{"compound": "Cs1 Ge1 K1 Se3", "space_group": "C2/m", "method": "HSE06 hybrid DFT", "theoretical energy gap [eV]": 2.41}
{"compound": "Br2 Cs1 F1", "space_group": "P4/mmm", "method": "r2SCAN+rVV10", "electric field gradient Vzz at Cs [×10²¹ V/m²]": 9.04, "EFG asymmetry parameter η at the Cs site": 0.00, "absolute value of eQV_zz/h at the cesium nucleus [MHz]": 0.750, "Cs NQR frequency ν_NQR (highest line) [MHz]": 0.161, "electric field gradient Vzz at Br [×10²¹ V/m²]": 97.7, "EFG asymmetry parameter η at the Br site": 0.00}
{"compound": "Ba3 O9 Sn2 Ti1", "space_group": "P3̄m1", "method": "r2SCAN shifted to the HSE06 gap", "n⊥c (λ = 589 nm)": 2.13, "refractive index for 589 nm light polarised parallel to the c-axis": 2.12}
{"compound": "Cu1 Fe1 O8 P2", "space_group": "R3", "method": "HSE06 hybrid DFT", "theoretical energy gap [eV]": 0.98}
{"compound": "Ag1 Au4 Cu1 Pd2", "space_group": "P4/mmm", "method": "r2SCAN meta-GGA", "average imaginary part of the interband relative permittivity (800–2500 nm)": 13}
{"compound": "Ge2 Mn2 Np1", "space_group": "I4/mmm", "method": "r2SCAN meta-GGA", "real part of the dielectric constant at a wavelength of 633 nm": 5.5, "imaginary part of the relative permittivity at 633 nm": 19}
{"compound": "F12 Ga3 K2 Tl1", "space_group": "R3̄m", "method": "r2SCAN with spin–orbit coupling", "valence-band spin splitting [meV]": 0.00, "linear spin-splitting coefficient for holes [eV Å]": 0.00, "conduction-band spin splitting [meV]": 0.00, "SOC-induced spin-splitting parameter α (conduction band) [eV Å]": 0.00}
{"compound": "Cs1 O19 P5 Ti3", "space_group": "Cm", "method": "r2SCAN with spin–orbit coupling", "valence-band spin splitting [meV]": 2, "conduction-band spin splitting [meV]": 13}
{"compound": "La2Mg4PdPt", "space_group": "Amm2", "method": "r2SCAN meta-GGA", "hyperbolic window width [eV]": 0.00, "average imaginary part of the interband relative permittivity (800–2500 nm)": 35}
{"compound": "As2 Ba1 Sb2 Sr1", "space_group": "Pm", "method": "r2SCAN+rVV10", "bulk resistivity times mean free path along the axis where the product is largest [×10⁻¹⁶ Ω m²]": 153}
{"compound": "Zn4SeS3", "space_group": "R3m", "method": "GW (G0W0@r2SCAN)", "theoretical direct gap Eg^dir [eV]": 3.10, "quasiparticle residue at the top of the valence band": 0.79, "Z_CBM": 0.81, "theoretical Eg (with SOC) [eV]": 2.99, "theoretical lowest direct energy gap with spin–orbit effects [eV]": 2.99}
{"compound": "Al9 La1 Ni1", "space_group": "P6₃/mmc", "method": "r2SCAN meta-GGA", "partial DOS of La 5d states at EF per eV and La atom": 0.97, "partial DOS of La 4f states at EF per eV and La atom": 0.14, "partial DOS of Ni 3d states at EF per eV and Ni atom": 0.31, "partial DOS of Al 3p states at EF per eV and Al atom": 0.23}